Q: What does r2SCAN+rVV10 give for a C atom (in C9H23HfN3; bonded to 2 H, N and C; one of 2 alike) of the adsorbed product of the step O-Hf(NEtMe)3* + H → O-Hf(NEtMe)2(NMeCHMe)* + H2 (earlier: Hf(NEtMe)4 binds at O-H and loses NEtMe as HNEtMe) on (101) surface of α-cristobalite SiO2 with a single-silanol density of 4.9 nm⁻² (surface coverage 0.61 nm⁻²) (remark: the product may have lower forms)?
A: The C–H bond length is 1.10 angstrom, the C–N bond length is 1.46 angstrom, the carbon–carbon bond length is 1.52 angstrom and the height z (z = 0 at the top heavy atom of the adsorbate-free surface) is 1.9 angstrom.

Task: estimate the r2SCAN+rVV10 result for a C atom (in CH3Cl2Si; bonded to 3 H and Si) of reacted SiMeCl3 (split into CH3Cl2Si (on Si) and Cl (on Si)) on clean Si(100)-p(2×2) surface with asymmetric dimers (surface coverage 0.85 nm⁻²) (remark: other products may be lower).
Answer: C–H bond length 1.09 angstrom, C–Si bond length 1.85 angstrom and height z (z = 0 at the top heavy atom of the adsorbate-free surface) 3.1 angstrom

Task: estimate the r2SCAN+rVV10 result for a C atom (bonded to 3 H and C) of intact adsorbed BuOH on OH-terminated amorphous HfO2 (6.7 OH nm⁻²) (surface coverage 0.84 nm⁻²) (remark: one small patch, and a learned potential made the glass).
Answer: C–H bond length 1.09 angstrom, carbon–carbon bond length 1.52 angstrom and height z (z = 0 at the top heavy atom of the adsorbate-free surface) -0.7 angstrom

Task: estimate the r2SCAN+rVV10 result for a C atom (bonded to H, C and N, and to Ru of the surface; one of 2 alike) of intact adsorbed 1,3-dimethylimidazol-2-ylidene on (2×2)-O_hcp/Ru(0001) at θ_O = 0.25 (surface coverage 0.99 nm⁻²) (remark: a bond of the surface opens).
Answer: C–H bond length 1.08 angstrom, carbon–carbon bond length 1.44 angstrom, C–N bond length 1.46 angstrom, C–Ru bond length to the surface 2.16 angstrom and height z (z = 0 at the top heavy atom of the adsorbate-free surface) 0.9 angstrom

Q: What does r2SCAN+rVV10 give for a C atom (bonded to 3 H and C; C-C 1.53 Å; one of 3 alike) of intact adsorbed SiH3(NiPr2) on clean amorphous InGaZnO4 (surface coverage 0.86 nm⁻²) (remark: one small patch, and a learned potential made the glass; partly dissociated, with a bond stretched by over 18%; at best metastable, as a reacted form is lower; a bond of the surface opens)?
A: The C–H bond length is 1.09 angstrom and the height z (z = 0 at the top heavy atom of the adsorbate-free surface) is 3.2 angstrom.

Task: estimate the r2SCAN+rVV10 result for a C atom (in CH3; bonded to 3 H, and to Al of the surface) of reacted AlMe3 (split into C2H6Al (on F) and CH3 (on Al)) on F-terminated amorphous Al2O3 (7.2 F nm⁻²) (surface coverage 0.90 nm⁻²) (remark: one small patch, and a learned potential made the glass; the surface is metastable, as it has a lower form; other products may be lower).
Answer: C–H bond length 1.09 angstrom, C–Al bond length to the surface 1.93 angstrom and height z (z = 0 at the top heavy atom of the adsorbate-free surface) 0.7 angstrom